DFT results

* Aurivillius-phase SrBi2Ta2O9 (space group Cmc21, no. 36), Mn dopant on a Bi site (Mn_Bi): r²SCAN minimum Mn–O interatomic distance in charge state +4 1.57 Å, Mn displacement from the ideal lattice site, charge state +4 0.91 Å, minimum Mn–O interatomic distance in charge state +3 1.56 Å, Mn displacement from the ideal lattice site, charge state +3 0.88 Å, minimum Mn–O interatomic distance in charge state +1 1.82 Å, Mn displacement from the ideal lattice site, charge state +1 1.65 Å
* HfZrO4 (space group P-1, no. 2), Mn dopant on a Hf site (Mn_Hf), alloy with ordered site occupancies: HSE minimum Mn–O interatomic distance in charge state -2 2.08 Å, Mn displacement from the ideal lattice site, charge state -2 0.08 Å
* normal spinel MgAl2O4, Mn dopant on an Al site (Mn_Al): r²SCAN minimum Mn–O interatomic distance in charge state +1 1.91 Å, Mn displacement from the ideal lattice site, charge state +1 0.00 Å
* trigonal LiNbO3, Mn dopant on a Nb site (Mn_Nb): DD-RSH-CAM minimum Mn–O interatomic distance in charge state -1 1.83 Å, Mn displacement from the ideal lattice site, charge state -1 0.06 Å, minimum Mn–O interatomic distance in charge state -2 1.87 Å, Mn displacement from the ideal lattice site, charge state -2 0.09 Å, minimum Mn–O interatomic distance in charge state -3 2.08 Å, Mn displacement from the ideal lattice site, charge state -3 0.05 Å